DFT results

## W2Pt4Ni3 in #12
r2SCAN meta-GGA results
mean interatomic distance between tungsten and its 12 nearest neighbouring atoms: 2.680 Å

## Mn2MoWPt2Ni2 in #69
GGA-PBEsol results
remark: doubtful
mean interatomic distance between tungsten and its 12 nearest neighbouring atoms: 2.635 Å